First-principles data

Task: estimate the HSE06+D3 result for C3H5AuClN in P21/m (under an applied pressure of 4 GPa).
Answer: atomic volume 10.3 Å³/atom